## wurtzite gallium mononitride, pair made of manganese replacing gallium and tin replacing gallium, charge 0, spin 5/2, about C1 symmetry, nucleus: Ga with 4 N at 1.90 to 1.96 Å, 3.14 Å from the atom with the most spin
r²SCAN on HSE06 geometries results
remark: the isotropic part lacks core polarization; in a test radical the isotropic part was over 25% off the all-electron value
isotropic hf interaction constant a of ⁶⁹Ga: 9.72 MHz
⁶⁹Ga anisotropic hyperfine parameter b (A∥ = a + 2b): 0.56 MHz